O at the Σ9 (114)[1-10] symmetric tilt boundary in face-centred cubic Cu, solute coverage of 0.92 nm⁻²
functional: RPBE
remark: the same calculation in r2SCAN missed its lab check; a lower structure may exist
min. E_seg, E(most stable segregation site) − E(most stable site in bulk Cu): -0.57 eV